Calculated properties

crystal & system & method & remark & result \\
\hline
Σ19 (532)[-111] symmetric tilt grain boundary in L12 Al3Sc & - & r2SCAN meta-GGA & not checked against measurements & GBE 1.105 J m-2; V$_{exc}$ per unit area 0.34 Å \\
the gas-phase dissociative electron attachment e⁻ + LaCl2(OiPr) → LaCl2⁻ + OiPr & - & r2SCAN-D4//ωB97X-D3(BJ) & not checked against measurements & E$_{th}$ (thermochemical, 0 K) 3.63 eV \\
zinc-blende indium(III) phosphide & Pb replacing In, defect charge +1, conc. 1E20 cm-3, temp. 300 K, relaxation-time approx., w/o free-carrier scattering & PBEsol (partly with r2SCAN force constants) + T-matrix and Boltzmann transport & the same calculation in r2SCAN missed its lab check on dopants that give free carriers; the defect's scattering is probably a little low & frequency below which phonons carry 50% of the heat 1.2 THz; phonon mean free path at 50% cumulative thermal conductivity 320 nm \\
β-Si3N4(0001) with 6.0 NH2 and 6.0 NH per nm² & C atom (bonded to H and 2 C; one of 3 alike) of intact adsorbed MgCp2, coverage 0.67 per nm² & HSE06 ΔSCF on r2SCAN+rVV10 geometries & its lab check passed, but had no case like this; partly dissociated, with a bond stretched by over 18% & E$_{B}$(C 1s) (adsorbate-free surface E$_{vac}$ = 0, calibrated to one experimental line) 287.56 eV \\